Calculations on CSi11 [Pmm2] with DFT-r2SCAN yield an average volume per atom of 18 Å3/atom.
Calculations on Ge4Si5Sn3 [P31m] with GFN1-xTB (tight binding) yield an average volume per atom of 25 Å3/atom.